Simulation summary

a free-standing (0001) film of 4 cation layers cut from wurtzite (P63mc) AlN, 2×2 cell, with 1 × (N³⁻ added on the positive face and N³⁻ taken off on the negative face) per 33 Å² cell by r2SCAN+rVV10 (remark: not checked against measurements) -> layer-resolved ECoN, cation layer 1 from the positive (P+) polar surface 3.7, layer-resolved ECoN, cation layer 2 from the positive (P+) polar surface 4.0, layer-resolved ECoN, cation layer 3 from the positive (P+) polar surface 4.0, layer-resolved ECoN, cation layer 4 from the positive (P+) polar surface 3.1
clean (100) surface of silicon with p(2×2) ordering of buckled dimers, P atom (bonded to 3 Cl, and to Si of the surface) of intact adsorbed PCl3, surface coverage 0.85 nm⁻² by PBEsol ΔSCF on r2SCAN+rVV10 geometries (remark: its lab check passed, but had no case like this; at best metastable, as a reacted form is lower; less sure, as electrons probably drifted into a level that the hole pulls down) -> P 2p3/2 core-level binding energy (CLBE, from the surface's pre-adsorption vacuum level, aligned to one measured peak) 137.80 eV